First-principles data

Compound; Case; Method; Remark; Result
Si(111) with one Cl on each top Si atom; etch step (*Si)3SiCl + HF(g) → (*Si)2SiClF + *SiH (HF breaking the Si-Si back bond), 1.15 nm² supercell; RPBE//r2SCAN+rVV10; not checked against measurements; initial-state adsorption energy E_ads (negative values indicate binding) 0.01 eV
β-Si3N4(0001) substrate with reactive-site densities of 6.0 NH2/nm² and 6.0 NH/nm²; "reaction N-SiH2Cl* + H → N-SiHCl* + H2 (hydrogen abstraction by a radical; following N-H* + SiH2Cl2 → N-SiH2Cl* + HCl; the grafted Si is bonded to one NH of the surface), 1.50 nm² supercell"; HSE06-D3(BJ)//r2SCAN+rVV10; not checked against measurements; "binding energy before reaction (negative if bound) -0.02 eV; reaction energy from separated reactants to separated products -0.54 eV; energy of reaction from isolated reactants to adsorbed products, before any product desorbs -0.61 eV; desorption energy of the gas-phase product 0.07 eV"
dimerized Si0.5Ge0.5(100) with OH at the Si end and H at the Ge end of each dimer, on alternating sides of the row; etch step (*Ge)(*GeH)(*Si)Si(OH) + HF(g) → (*GeH)(*Si)SiF(OH) + *GeH (HF breaking the Si-Ge back bond), Si site, nearest neighbors before the step: O 1.66 Å, Si 2.36 Å, Ge 2.39 Å, Ge 2.47 Å, bond broken: 2.39 Å, cell area: 1.22 nm²; rev-vdW-DF2//r2SCAN+rVV10; "not checked against measurements; one random arrangement of the alloy"; "binding energy of the reactant to the surface (negative if bound) -0.67 eV; energy of reaction (infinitely separated reactants to product) -0.62 eV"
LaF3(0001); ligand transfer F* + Hacac → acac* + HF, which hands acac to a top La atom (originally bonded to 9 F), 1.33 nm² cell; r2SCAN+rVV10; not checked against measurements; "initial-state adsorption energy E_ads (negative values indicate binding) -1.30 eV; reaction energy ΔE = E(separated products) − E(separated reactants), lowest-energy surface structure found -0.02 eV"
clean Ru(0001) surface; etch step CF4(g) → CF3 (on 1 Ru) + F (on 3 Ru) (CF4 breaking its C-F bond), 1.01 nm² supercell; rev-vdW-DF2//r2SCAN+rVV10; not checked against measurements; "initial-state adsorption energy E_ads (negative values indicate binding) -0.13 eV; product energy with respect to the separated reactants -0.76 eV"
GaN(10-10), with one NH2 on each top Ga and one H on each top N; "reaction N-GaMe2* + H → N-GaMe* + CH4 (ligand's removal by a hydrogen atom; following N-H* + GaMe3 → N-GaMe2* + CH4; the grafted Ga is bonded to one N and one NH2 of the surface), 0.99 nm² cell"; rev-vdW-DF2//r2SCAN+rVV10; "not checked against measurements; that state lies past the path's highest saddle"; binding energy before reaction (negative if bound) -0.06 eV
amorphous SiO2 with a surface OH density of 4.1 nm⁻²; etch step (*O)3SiCl + HF(g) → (*O)2SiClF + *OH (HF breaking the Si-O back bond), Si site with initial Si-O bond lengths of 1.61, 1.63 and 1.64 Å and Si-Cl of 2.01 Å, cleavage of the 1.64 Å bond, 1.45 nm² surface cell; RPBE//r2SCAN+rVV10; "not checked against measurements; one patch of a glass that a learned potential made; one site of one small amorphous model; the surface is metastable, as it has a lower form"; "binding energy of the reactant to the surface (negative if bound) -0.35 eV; energy of reaction (infinitely separated reactants to product) -1.17 eV; E(product) − E(separated reactants) at the best site found -1.72 eV"
hydrogen-terminated Ge(001)-2×1 surface; "reaction SiH2Cl2(g) + H* → SiHCl2* + H2(g) (exchange with a surface group; the two bonds swap partners) at a surface Ge atom, 2.56 nm² supercell"; rev-vdW-DF2//r2SCAN+rVV10; not checked against measurements; "binding energy before reaction (negative if bound) -0.24 eV; reaction energy from separated reactants to separated products -0.46 eV; energy of reaction from isolated reactants to adsorbed products, before any product desorbs -0.51 eV; desorption energy of the gas-phase product 0.05 eV"
GaAs (001) (clean, c(4x4) alpha phase); "reaction Al(CH3)3(g) → Al(CH3)2* + CH3* (dissociative adsorption; Al(CH3)2 goes to the As atom and CH3 to the Ga atom) at the two atoms of one dimer (bare Ga and bare As), dimer in the middle position of its block, in-plane cell area 1.28 nm²"; rev-vdW-DF2//r2SCAN+rVV10; not checked against measurements; "binding energy before reaction (negative if bound) -0.70 eV; E_rxn (product vs. separated reactants) -1.03 eV"
fluorinated monoclinic ZrO2(-111), with 18.0 F per nm²; ligand transfer F* + Si(CH3)4 → CH3* + SiF(CH3)3, which hands CH3 to a top Zr atom (originally bonded to 5 F and 3 O), 1.33 nm² cell; ωB97M-V//r2SCAN+rVV10; "not checked against measurements; the starting site has a lower form; the surface is metastable, as it has a lower form"; "initial-state adsorption energy E_ads (negative values indicate binding) -0.43 eV; reaction energy ΔE = E(separated products) − E(separated reactants), lowest-energy surface structure found 0.65 eV"
chlorine-terminated Ge(001)-2×1 surface; "reaction H2(g) + Cl* → H* + HCl(g) (exchange with a surface group; the two bonds swap partners) at a surface Sn atom next to Ge, 2.56 nm² supercell"; ωB97M-V//r2SCAN+rVV10; not checked against measurements; "binding energy before reaction (negative if bound) -0.05 eV; reaction energy from separated reactants to separated products 0.60 eV; energy of reaction from isolated reactants to adsorbed products, before any product desorbs 0.40 eV; desorption energy of the gas-phase product 0.20 eV"
CaF2(111); ligand transfer F* + Si(CH3)4 → CH3* + SiF(CH3)3, which hands CH3 to a top Ca atom (originally bonded to 7 F), 1.52 nm² cell; rev-vdW-DF2//r2SCAN+rVV10; not checked against measurements; "initial-state adsorption energy E_ads (negative values indicate binding) -0.27 eV; reaction energy from the separated reactants to the separated products 1.55 eV; energy of reaction from the isolated reactants to the adsorbed products, without desorption 1.19 eV; desorption energy of the volatile product 0.36 eV"
otherwise H-covered 4H-SiC(0001); reaction SiCl2(g) + CH3* → CH2(SiHCl2)* (insertion in a surface bond) at a surface Si atom, a neighbouring Si bears H, 0.98 nm² cell; ωB97M-V//r2SCAN+rVV10 with a CCSD(T) cluster correction; not checked against measurements; "binding energy before reaction (negative if bound) -0.36 eV; E_rxn (product vs. separated reactants) -1.58 eV"
fluorinated α-Al2O3(0001), with 15.3 F per nm²; ligand transfer F* + TiCl4 → Cl* + TiFCl3, which hands Cl to a top Al atom (originally bonded to 3 O and 3 F), 1.37 nm² cell; HSE06-D3(BJ)//r2SCAN+rVV10; not checked against measurements; "initial-state adsorption energy E_ads (negative values indicate binding) -0.50 eV; reaction energy ΔE = E(separated products) − E(separated reactants), lowest-energy surface structure found 0.81 eV"
adsorbate-free Si0.75Ge0.25(001)-(2×1); reaction SiH3CH3(g) → SiH2CH3* + H* (dissociative adsorption) at the two atoms of one dimer (bare Si and bare Si), 2.41 nm² supercell; HSE06-D3(BJ)//r2SCAN+rVV10; "not checked against measurements; one random arrangement of the alloy"; "binding energy before reaction (negative if bound) -0.81 eV; E_rxn (product vs. separated reactants) -2.37 eV"
AlN(11-20) surface without adsorbates; "reaction Ga(CH3)3(g) → Ga(CH3)2* + CH3* (dissociative adsorption; Ga(CH3)2 goes to the N atom and CH3 to the Al atom) at two bonded surface atoms (bare Al and bare N), 1.07 nm² supercell"; RPBE//r2SCAN+rVV10; not checked against measurements; "binding energy before reaction (negative if bound) -0.78 eV; E(product, best site found) − E(separated reactants) -0.44 eV"
adsorbate-free amorphous HfO2; etch step CH3Cl(g) → CH3 (on 1 O) + Cl (on 1 Hf) (CH3Cl breaking its C-Cl bond), 1.19 nm² supercell; ωB97M-V//r2SCAN+rVV10; "not checked against measurements; one patch of a glass that a learned potential made"; "initial-state adsorption energy E_ads (negative values indicate binding) -1.07 eV; product energy with respect to the separated reactants -1.86 eV"
bare alpha-MoO3(010); ligand transfer O* + SiF4 → O-SiF3* + F*, which hands F to a top Mo atom (originally bonded to 6 O), 1.29 nm² supercell; r2SCAN+rVV10; "not checked against measurements; the slab may be too thin"; "initial-state adsorption energy E_ads (negative values indicate binding) -0.32 eV; product energy with respect to the separated reactants 0.49 eV"
otherwise H-covered Si(001)-2×1, with one Ga atom just under the site; reaction Ge2H6(g) → GeH3* + GeH3* (dissociative adsorption) at the two atoms of one dimer (bare Si and bare Si), 2.36 nm² cell; RPBE//r2SCAN+rVV10; not checked against measurements; "binding energy before reaction (negative if bound) 0.15 eV; E(product, best site found) − E(separated reactants) -1.27 eV"